Crystal; Case; Functional; Nearest-neighbor B-La distance (charge state -1) [Å]; off-center distance of the B dopant, charge state -1 [Å]; Nearest-neighbor B-La distance (charge state -2) [Å]; off-center distance of the B dopant, charge state -2 [Å]; Nearest-neighbor B-La distance (charge state -3) [Å]; off-center distance of the B dopant, charge state -3 [Å]
hexagonal La2O3; point defect B_O, Wyckoff 1a site, coordinated by 6 La and 6 O, mean neighbour distance 2.94 Å; HSE06; 2.74; 0.00; 2.73; 0.00; 2.69; 0.00